DFT-PBEsol predicts that an iridium substitutional on platinum in Pt3 Yb1 [Pm-3m] (site fraction 1/24) (remark: doubtful) has a highest spin moment of any atom of 0.512 μB.
DFT (LDA) predicts that a (11-20) film of Co2NiSi3 (about 8 Å thick ({110} on the underlying cubic axes), with Mn for the outermost Co) has a vacuum work function of 5.0 eV.
DFT-r2SCAN gives the Ge2 La1 Ru2(100) surface [I4/mmm] (4.3 Å thick layer) a γ_surf of 1.8 J/m2.
HSE06+D3(BJ) gives Al1 Fe1 I2 Y2 [Cm] a magnetic moment per atom of 0.3 μB/atom.
DFT-PBEsol gives In1 Nb8 [I4/mmm] a cell volume per atom of 18 Å³ per atom.
DFT (LDA) gives a neutral Se vacancy (site 5 of 5) in Sn4GeSe10 [P-3m1] (45-atom cell, from the pure elements) (remark: doubtful: it includes the strain energy of another functional's geometry) a defect formation energy of 1.3 eV.
DFT-PBEsol gives Ni4 Ru8 Ti3 V1 [I4/mmm] a formation energy of -0.3 eV per atom.
DFT-r2SCAN gives the Au1 I7 Pb2(100) surface [P-1] (17.3 Å thick layer) a calculated Eg of 1.1 eV.
DFT-PBEsol predicts that the (001) surface of Pt2Ni [I41/amd] (17.1 Å film) has a magnetic moment per atom of 0.4 μB/atom.
DFT-PBEsol gives S substituting for Sb (site 1 of 2) in Al5PSb2As2 [P1] (1 in 6) a calculated largest energy gap near the Fermi level of 0.716 eV and a calculated occupied-unoccupied gap of 0.000 eV.
DFT-PBEsol gives an antimony substitutional on tellurium in K2 Pt1 Te2 [C2/m] (site fraction 1/14) a cell spin magnetic moment of 1 μB and a highest spin moment of any atom of 0.202 μB.
DFT-PBEsol predicts that Ga1 Ru4 Y5 [P4/mmm] has a bulk modulus of 109 GPa.
OFR2 predicts that a neutral vacancy on the carbon sublattice (site 7 of 7) in C7 Hf3 Nb3 Ta1 [Cm] (42 atoms per supercell) has a DOS within ~0.4 eV of EF of 0.268 states/eV per atom.
DFT (LDA) predicts that Ca10 Hg5 In1 [Cmme] (pair in the far arrangement) has a DOS within ~0.4 eV of EF of 0.952 states/eV per atom.
PET-OMat-S (machine-learned potential) gives a neutral aluminum-on-arsenic antisite defect in Al1 As1 B4 N4 [I-4m2] (50-atom host supercell, chemical potentials taken from the elemental phases) a defect formation energy of -1.7 eV.
DFT-PBEsol gives a neutral copper-on-sulfur antisite defect (site 1 of 3) in Ba2 Cu2 S5 U1 [C2/m] (30 atoms per supercell) a cell spin magnetic moment of 7 μB and a highest spin moment of any atom of 1.911 μB.